A neutral C_i center in PtCu3Zn4 in Pmma (32-atom host supercell, chemical potentials taken from the elemental phases) was studied in r2SCAN+SOC (remark: doubtful: it includes the strain energy of another functional's geometry), where its E_form equals 2.98 eV.

A neutral Pt_Sn center in Pt4GaSn in P4/mmm (24-atom host supercell, chemical potentials taken from the elemental phases) was studied in SCAN (remark: doubtful: it includes the strain energy of another functional's geometry), where its E_form equals 2.44 eV.

Within PBEsol, a neutral Ca-on-Mg antisite (site 2 of 3) in CaMg5Se6 in C2/m (36-atom cell, from the pure elements) is found to have an E_form of -1.45 eV.

Within LDA, a neutral V_S center (next to 2 Al and 1 Ga) in a sheet of GaAlS3 (20-atom host supercell, chemical potentials taken from the elemental phases) (remark: doubtful: it includes the strain energy of another functional's geometry) is found to have an E_form of 2.85 eV.

Within WC, a neutral Ni vacancy in NiSi2 in Fm-3m (24-atom cell, Si-rich) is found to have an E_form of 1.16 eV.

Within PBEsol, a neutral V_Rh center (11-fold site) in ScRh6As4 in P-6m2 (33-atom host supercell, chemical potentials taken from the elemental phases) is found to have an E_form of 0.88 eV.

A neutral Mg_Zn center in a sheet of MgZnBi (24-atom host supercell, chemical potentials taken from the elemental phases) was studied in MACE-MPA-0+D3(BJ) (machine-learned potential), where its E_form equals -0.09 eV.

Within LDA, a neutral V_Ni center in MgNiIn5 in P4/mmm (28-atom host supercell, chemical potentials taken from the elemental phases) (remark: doubtful: it includes the strain energy of another functional's geometry) is found to have an E_form of 0.33 eV.

Within r2SCAN, a neutral Rb_i center in Rb2Mn3S4 in C2/m (36-atom host supercell, chemical potentials taken from the elemental phases) (remark: not the ground state; doubtful: it includes the strain energy of another functional's geometry) is found to have an E_form of 1.90 eV.

A neutral Cu_Pt center in Pt2NiCu5 in Pbam (32-atom host supercell, chemical potentials taken from the elemental phases) was studied in MACE-MPA-0 (machine-learned potential), where its E_form equals 0.44 eV.

A neutral V_Mg center (8-fold site) in Mg3ZrPd4 in P4/mmm (32-atom host supercell, chemical potentials taken from the elemental phases) was studied in MACE-MPA-0 (machine-learned potential), where its E_form equals 2.21 eV.

Within HSE06, a neutral V_Ca center in Ca2MgZnBi4 in I-4m2 (32-atom host supercell, chemical potentials taken from the elemental phases) (remark: doubtful: it includes the strain energy of another functional's geometry) is found to have an E_form of 2.66 eV.

A neutral V_Si center (site 10 of 11) in GeSi15 in Pmm2 (supercell size: 32 atoms, chemical potential limit: Ge-rich) was studied in r2SCAN, where its E_form equals 3.86 eV.

A neutral Zn_i center in Cu3AsS4 in P-43m (32-atom host supercell, chemical potentials taken from the elemental phases) was studied in AM05 (remark: doubtful: it includes the strain energy of another functional's geometry), where its E_form equals 0.37 eV.

Within HSE06, a neutral V_N center in Ca9Bi3N2 in P-3m1 (28-atom host supercell, chemical potentials taken from the elemental phases) (remark: doubtful: it includes the strain energy of another functional's geometry) is found to have an E_form of 3.74 eV.

Within HSE06, a neutral V_Ti center in Ti3Si in Pm-3n (supercell size: 32 atoms, chemical potential limit: Si-rich) (remark: doubtful: it includes the strain energy of another functional's geometry) is found to have an E_form of 0.57 eV.

A neutral C vacancy (next to 1 C) in Si2C in P2/m (24-atom cell, Si-rich) was studied in PBEsol, where its E_form equals 2.62 eV.

A neutral Sb_i center in Sc5Sb4Se in Immm (30-atom host supercell, chemical potentials taken from the elemental phases) was studied in PET-OMat-S (machine-learned potential), where its E_form equals 3.01 eV.

A neutral I vacancy in K2TeBr4I2 in C2/m (36-atom cell, from the pure elements) was studied in PET-OMat-S+D3(BJ) (machine-learned potential), where its E_form equals 1.58 eV.

Within rev-vdW-DF2, a neutral Ca_i center in Ca2Rh3NiGa4 in P-4m2 (30-atom host supercell, chemical potentials taken from the elemental phases) (remark: doubtful: it includes the strain energy of another functional's geometry) is found to have an E_form of 3.03 eV.

Within HSE06, a neutral V_In center (site 1 of 3) in In5GaP4Sb2 in C222 (24-atom host supercell, chemical potentials taken from the elemental phases) (remark: doubtful: it includes the strain energy of another functional's geometry) is found to have an E_form of 3.27 eV.

A neutral Cd_P center in CsRbCd2P2 in P-3m1 (24-atom host supercell, chemical potentials taken from the elemental phases) was studied in PBEsol+D3 (remark: doubtful: it includes the strain energy of another functional's geometry), where its E_form equals 2.13 eV.

A neutral Ca-on-Ba antisite in BaCaCuAl in R3m (28-atom cell, from the pure elements) was studied in LDA (remark: doubtful: it includes the strain energy of another functional's geometry), where its E_form equals 0.08 eV.

A neutral V_S center (site 3 of 5) in Ti2Pt3S5Se5 in P3m1 (45-atom host supercell, chemical potentials taken from the elemental phases) was studied in r2SCAN+D3(BJ), where its E_form equals 2.19 eV.